Calculated properties

HfTiO4 (Pc) was studied in GGA-PBE, where its mean distance from Ti to its 7 nearest neighbours equals 2.138 Å.